With optB88-vdW//rev-vdW-DF2, we obtain for Co(CH2CHCH)(CO)3 adsorbed on Co/Si-terminated CoSi(100) precovered with 14.1 Si per nm² (1.56 nm² cell) (remark: the same calculation in rev-vdW-DF2 missed its lab check on clean surfaces; the surface itself rearranges; an adsorbed state may be short-lived) an E_form using solid Co and CH4, H2O and H2 gases as references of 7.46 eV and a change in E_ads with respect to the pristine surface (positive = less strongly bound) of 0.69 eV.
Calculations on the conversion of surface-bound RuF5 and Si(CH3)3 into surface-bound RuF4 and SiF(CH3)3 on Ru(0001) with optB88-vdW//rev-vdW-DF2 (remark: the same calculation in rev-vdW-DF2 missed its lab check; a lower minimum lies just before the saddle; further bonds break past the saddle) yield an activation barrier from reactants adsorbed at infinite separation of 0.40 eV.
Calculations on C on Si's site near the interface of SiO2 on the polar faces of 4H-SiC (0.8 Å into the 4H-SiC from interface 1, the Si face, (0001), of 4H-SiC against SiO2, at a site bonded to 3 C + 1 O, Fermi level at the VBM of 4H-SiC, against graphite and Si) with HSE06 (remark: one site in one model; includes a wider rearrangement of the stack; its depth differs with its charge; not checked against measurements) yield a formation energy for a defect charge of +1 of 4.64 eV.
Calculations on a shorted capacitor of wurtzite GaN (0001) between Hf-ended HfN(111) electrodes (8 cation planes thick, rock-salt HfN strained to fit the film, single domain) with r2SCAN+rVV10 (remark: not checked against measurements) yield a bulk ⟨Δz⟩ (mean out-of-plane polar cation–anion offset) of 0.64 Å.
Calculations on self-trapped holes (a peroxide at charge +2) in amorphous InGaZnO4 of low density (4.75 g/cm³) (on atoms within a few Å of an O site at the top of the valence band, originally bonded to Zn at 1.85 Å, Zn at 1.91 Å, In at 2.08 Å) with r2SCAN (remark: a learned potential made the glass; not checked against measurements, and a related check on crystals missed; one site in one model; includes a lasting rearrangement of the glass; the holes would rather be in the valence band) yield an Ec − ε(2+/0) of 1.87 eV and an ε(2+/0) − Ev of -0.29 eV.
Calculations on H_i in a-In-Ga-Zn-O (In:Ga:Zn = 2:1:2) (simulation cell of 161 atoms, sample ID 4) with r2SCAN (remark: a learned potential made the glass; the activation energy is too high, to judge by measurements; corrected for the glass's own relaxation) yield a migration energy for long-range transport measured from the global-minimum site, charge state +1 of 1.32 eV.
Calculations on the Al vacancy in Ru-Al compound RuAl (space group Pm-3m) with PBEsol + defect scattering theory (remark: not checked against measurements; it's magnetic in only some functionals) yield a residual resistivity per atomic percent in the dilute limit of 7.31 μΩ cm per at.%.
Calculations on the gas-phase ligand exchange Cu(dmap)2 + BH3 → CuH(dmap) + BH2OCH(CH2N(CH3)2)(CH3) (dmap: 1-dimethylamino-2-propoxide) with PBE0-D3(BJ)//ωB97X-D3(BJ) (remark: not checked against measurements) yield a transition-state enthalpy at 298 K (relative to the separated reactants, doublet path, step 2 of 2) of -72.3 kJ/mol.
With ωB97X-D3(BJ), we obtain for the pre-reaction complex of the gas-phase protolysis ZnCl2 + H2O2 → Zn(OOH)Cl + HCl (multiplicity = 1) a Zn–Cl distance (bond broken in the reaction) of 2.14 Å, a bond order (Mayer) of the Zn–Cl bond broken on going from reactants to products of 0.96, a H–O distance (bond broken in the reaction) of 0.98 Å, a bond order (Mayer) of the H–O bond broken on going from reactants to products of 0.93, a separation of the zinc and oxygen atoms between which the reaction forms a bond of 2.17 Å and a Mayer bond order of the new Zn–O bond made by the reaction of 0.28.
Calculations on gaseous SiCl3(OCH2CF3)⁺ (doublet, cation of: trichloro(2,2,2-trifluoroethoxy)silane) with ωB97X-D3(BJ) yield a Hirshfeld atomic charge of Si of 0.44 e, a lowest Hirshfeld (stockholder) charge at any one chlorine centre of -0.01 e, a highest Hirshfeld charge on any Cl atom of 0.00 e, a Hirshfeld charge on the 2,2,2-trifluoroethoxo ligand of 0.56 e, a net Hirshfeld spin population at the Si site of 0.01 and a least positive Hirshfeld spin population of any chlorine atom of 0.00.
With r2SCAN with HSE06 band edges, we obtain for In on C's site in 3C-SiC (space group F-43m) (remark: a charge may not be stable; an unsure finite-size correction; this method missed its lab check) an ε(4+/3+) − Ev of 0.23 eV and an Ec − ε(4+/3+) of 2.00 eV.
Calculations on the cell's unreacted O-H bonds (5, held in place) around the step O-H* + SiH3(NiPr2) → O-SiH3* + HNiPr2 on α-cristobalite SiO2(101) with a single-silanol density of 4.9 nm⁻² (slab model with a cell area of 1.6 nm²) with PBEsol Born charges (remark: not checked against measurements; the product may have lower forms; rough, from few k-points) yield a post-reaction IR intensity summed over their stretching modes, with the field perpendicular to the surface of 38 km/mol.
With r2SCAN, we obtain for an O atom (bonded to 4 Zn; 3.42 Å from the defect) at interstitial H (charge +1; as a hydroxyl; nearest metals Zn at 2.5 Å, Zn at 2.5 Å, Zn at 2.7 Å, Zn at 2.9 Å and Zn at 3.2 Å) in amorphous GaZnO_x (Ga/Zn = 1/2) (remark: not checked against measurements; a learned potential made the glass; includes a lasting rearrangement of the glass; without the cell's charged background, about 0.2 eV higher per unit of positive charge; with the core hole its sign may differ) an O 1s XPS binding energy shift (initial-state approximation) referenced to the mean of all O sites in the defect-free film of -0.09 eV and an initial-state chemical shift of the O 1s XPS binding energy from the same atom's defect-free value of 0.11 eV.
Calculations on OC(O)C(O)O_ad → 2 CO2_ad on Cu(111) with rev-vdW-DF2 (remark: this method missed its lab check) yield an activation energy from the adsorbed reactant of 0.74 eV.
Calculations on the gas-phase reaction Bi(NEt2)3 + H2O → Bi(NEt2)2(OH) + HNEt2 with transition-state theory on r2SCAN-D4//PBE0-D3(BJ) (remark: not checked against measurements; the reactants first form a complex; the barrier from the reactants' complex may be much higher) yield a common logarithm of the pseudo-unimolecular rate constant in s⁻¹ at 200 °C with the co-reactant at 100 Pa of 3.6, a common logarithm of the pseudo-unimolecular rate constant in s⁻¹ at 300 °C with the co-reactant at 100 Pa of 3.4 and a common logarithm of the pseudo-unimolecular rate constant in s⁻¹ at 400 °C with the co-reactant at 100 Pa of 3.2.
With rev-vdW-DF2, we obtain for the reaction Cu(hfac)2* → Cu(hfac)* + hfac* on Al-terminated θ-CuAl2(001) precovered with 3.8 CH3 per nm² (1.83 nm² cell, hfac: hexafluoroacetylacetonate) (remark: this method missed its lab check on clean surfaces' barriers; the saddle has no imaginary mode on a rigid slab; the surface itself rearranges; the search may have missed a lower arrangement of the layer) a transition-state energy referenced to the vapour-phase reactant of -5.55 eV.
With transition-state theory on rev-vdW-DF2//r2SCAN+rVV10, we obtain for the reaction ZrCl4 → ZrCl3* + Cl* (dissociative adsorption) on TiN(100) surface, no adsorbates or surface termination groups (1.16 nm² simulation cell) (remark: r2SCAN+rVV10 missed its lab check on barriers) a base-10 logarithm of the rate constant (s⁻¹) at 100 °C, with the adsorbed state as the initial state of -5.8, a base-10 logarithm of the rate constant (s⁻¹) at 200 °C, with the adsorbed state as the initial state of -1.8, a base-10 logarithm of the rate constant (s⁻¹) at 300 °C, with the adsorbed state as the initial state of 0.9 and a base-10 logarithm of the rate constant (s⁻¹) at 400 °C, with the adsorbed state as the initial state of 2.7.
With r2SCAN, we obtain for the asymmetric 33.6° grain boundary (-2 -13 5)/(-3 -3 2) (Σ33) in L12 Al3Sc (remark: a lower structure may exist) an excess volume per area, ΔV/A of 0.52 Å, a shortest Al–Al interatomic distance of 2.44 Å, a nearest-neighbour Al–Sc spacing (minimum) of 2.66 Å and a shortest Sc–Sc interatomic distance of 3.16 Å.
Calculations on V_Ir at the fcc Ir(100) surface (bigger slab supercell, 175 atomic sites, without reconstruction) with RPBE (remark: not checked against measurements) yield an energy of formation relative to the bulk of 0.63 eV.
Calculations on gaseous 1,4-C6H4(NH2)2 (name: 1,4-diaminobenzene) with binary-encounter-Bethe (BEB) theory on Hartree-Fock orbitals with an ωB97M-V threshold (remark: not checked against measurements) yield a total electron-impact ionization cross section at 8 eV of 0.232 Å², a total electron-impact ionization cross section at 10 eV of 0.929 Å², a total electron-impact ionization cross section at 12 eV of 1.84 Å², a total electron-impact ionization cross section at 15 eV of 3.38 Å², a total electron-impact ionization cross section at 20 eV of 6.65 Å² and a total electron-impact ionization cross section at 30 eV of 11.8 Å².
With r2SCAN+rVV10//rev-vdW-DF2, we obtain for the transformation of the adsorbed C(CH)CCCHCH ring into CHCCHCHCC* at the Si-terminated IrSi(011) surface (axes chosen so that b < a < c) (remark: the same calculation in rev-vdW-DF2 missed its lab check; the barrier may be too low, as DFT didn't follow the whole path) an activation energy from the adsorbed reactant of 2.17 eV.
With r2SCAN, we obtain for the 108 O atoms in amorphous InGaO_x (In/Ga = 1/2) (quenched, defect-free, sample ID 2) (remark: not checked against measurements; a learned potential made the glass) an initial-state contribution to the oxygen 1s binding-energy shift, averaged over the 26 atoms bonded to 3 Ga and referenced to the average of all oxygen atoms of 0.14 eV, a mean O 1s core-level binding-energy shift in the initial-state approximation for the 22 sites coordinated by 2 In and 1 Ga, referenced to the mean of all O sites of -0.20 eV, a mean O 1s core-level binding-energy shift in the initial-state approximation for the 16 sites coordinated by 2 In and 2 Ga, referenced to the mean of all O sites of 0.11 eV, a mean O 1s core-level binding-energy shift in the initial-state approximation for the 5 sites coordinated by 3 In and 1 Ga, referenced to the mean of all O sites of 0.01 eV and a mean O 1s core-level binding-energy shift in the initial-state approximation for the 34 sites coordinated by 1 In and 2 Ga, referenced to the mean of all O sites of -0.01 eV.
Calculations on m-S3Ta (r2SCAN-relaxed structure, b < a < c) with PBEsol (remark: without dispersion, so weakly bound layers or chains may lie too far apart) yield an average Fermi velocity of 5.41 ×10⁵ m/s.
With ωB97M-V//ωB97X-D3(BJ), we obtain for the gas-phase dissociation SnMe(OH)3⁻ → Sn(OH)3 + CH3⁻ (remark: not checked against measurements) a 0 K dissociation energy of 3.32 eV.
With transition-state theory on optB88-vdW//r2SCAN+rVV10 (no better than guessing on published processes), we obtain for the initial uptake of MoO2Cl2 after the inhibitor 3-hexyne (100 Pa; a layer with a one-molecule gap in each cell wherever it stays) on bare Mo(110) versus amorphous HfO2 with 6.7 OH per nm² (precursor at 10 Pa) (remark: r2SCAN+rVV10 missed its lab check on sticking probabilities; first steps on ideal surfaces, not a film's selectivity; one patch of a glass that a learned potential made; this approach missed its lab check on selectivity; uptake on Mo(110) may be too high) a log10(R_Mo(110)/R_HfO2) for uptake at 250 °C of 0.0, a log10(R_Mo(110)/R_HfO2) for uptake at 400 °C of 0.0 and a log10(R_Mo(110)/R_HfO2) for uptake at 550 °C of 0.1.
With r2SCAN+rVV10, we obtain for Er-doped tetragonal (P42/nmc) HfO2 with Er on 6.25% of cation sites and compensating vacancies on 1.56% of O sites (coherent with the (111) plane of the polar phase at -2% biaxial strain, in its own most stable orientation, one SQS supercell (Hf30Er2O63)) (remark: not checked against measurements; the tetragonal cell is distorted, and is tetragonal only on average) a shortest lattice parameter of the pseudocubic cell of 5.066 Å, an intermediate axis length of the pseudocubic unit cell of 5.082 Å and a longest pseudocubic lattice constant of 5.202 Å.
Calculations on the reaction MoCl5 → MoCl4* + Cl* at a full inhibitor layer of bis(dimethylamino)dimethylsilane (bound by SiMe2(NMe2)2 + H* → SiC4H12N* + C2H7N; 2.3 per nm²), less one molecule per cell, on hydroxylated monoclinic ZrO2(-111), with 4.5 bridging OH per nm² (1.33 nm² cell, gas at 10 Pa) with transition-state theory on r2SCAN+rVV10 (remark: not checked against measurements; from a constrained structure, not a true saddle; in the adsorbed product the ligand only bridges to the surface; other bonds change too; the product can fall back, so it assumes a further step that takes 1 s; with estimated vibrations) yield a log10 of the net rate per site in s⁻¹ at 250 °C, ignoring competing reactions of -1.6, a log10 of the net rate per site in s⁻¹ at 400 °C, ignoring competing reactions of -1.2 and a log10 of the net rate per site in s⁻¹ at 550 °C, ignoring competing reactions of -1.0.
Calculations on the reaction Si-H* + Si(OEt)4 → Si-Si(OEt)3* + EtOH (ligand exchange on a hydrogen-ended surface) on Si(100)-2×1 with both atoms of every dimer capped by a single H (1.18 nm² simulation cell) with rev-vdW-DF2//r2SCAN+rVV10 (remark: not checked against measurements) yield an adsorption energy prior to reaction, negative for binding of -0.56 eV, an energy of the separated products relative to the separated reactants of 0.58 eV, a best-site reaction energy including product desorption, from separated reactants to separated products (best of the sites found) of 0.51 eV, a reaction energy excluding product desorption (separated reactants to adsorbed products) of 0.27 eV and a desorption energy of the gas-phase product of 0.32 eV.
With ωB97M-V//ωB97X-D3(BJ), we obtain for the gas-phase dissociation AlMe2(AsH3) → AlMe(AsH3) + CH3 (remark: not checked against measurements) a bond strength (BDE, 0 K) of 1.93 eV.
With harmonic transition-state theory on rev-vdW-DF2, we obtain for the surface reaction C2H6* → C2H5* + H* on the Si-terminated PtSi(011) surface (axes b < a < c) (remark: this method missed its lab check on barriers) a base-10 logarithm of the forward reaction rate constant in s⁻¹ at 200 °C of 0.2, a base-10 logarithm of the forward reaction rate constant in s⁻¹ at 300 °C of 2.0, a base-10 logarithm of the forward reaction rate constant in s⁻¹ at 400 °C of 3.4, a log10 kb (s⁻¹ per site, unit coverages) at 300 °C of -6.0 and a log10 of the reactive uptake coefficient per gas-surface collision at T = 300 °C of -9.9.
With ωB97X-D3(BJ), we obtain for the transition state of the gas-phase protolysis Ru(EtCp)2 + CH3OH → Ru(CH3O)(EtCp) + EtCpH (singlet path; EtCpH: 1-ethylcyclopentadiene) an imaginary frequency magnitude of 994 1/cm and a Hirshfeld fragment charge (first reactant) of 0.16 e.
With HSE06-D3(BJ)//r2SCAN+rVV10, we obtain for the etch step (*N)2(*NH)GeF + H2O(g) → (*N)2GeF(OH)···*NH2 (H2O adding across the Ge-N back bond (to *NH); Ge in place of the reacting Si atom) on β-Si3N4(0001) with NH2 and NH coverages of 6.0 and 6.0 nm⁻² (lateral cell size: 1.50 nm²) (remark: r2SCAN+rVV10 missed its lab check on barriers) a reaction barrier measured from the adsorbed initial state of 1.44 eV, a transition-state energy relative to the separated reactants of 0.99 eV and a reverse barrier height of 0.69 eV.